First-principles data

hydroxylated α-Al2O3(0001), with 15.3 bridging OH per nm², surface O atom (bonded to H and 2 Al, and to Si of the adsorbate; donating 2 H bonds to O; 0.1 Å above the adsorbate-free surface's top heavy atom; one of 2 alike) beside the adsorbed product of the step O-H* + Si2Cl6 → O-Si(SiCl3)Cl2* + HCl (SiCl3 = trichlorosilyl), coverage 0.73 per nm² by r²SCAN+rVV10 (remark: the product may have lower forms) -> O-H bond distance 0.99 Å, minimum O–Al bond length 1.90 Å, maximum bond distance r_max(O–Al) 2.12 Å, O–Si bond length to the adsorbate 1.93 Å, closest H···O contact among donated hydrogen bonds 2.01 Å
(101) surface of α-cristobalite SiO2 with a single-silanol density of 4.9 nm⁻², surface O atom (bonded to H and Si, and to La of the adsorbate; 0.1 Å above the adsorbate-free surface's top heavy atom) beside intact adsorbed La(iPrCp)3, coverage 0.61 per nm² by r²SCAN+rVV10 -> O-H bond distance 0.97 Å, O-Si bond distance 1.65 Å, O–La bond length to the adsorbate 2.68 Å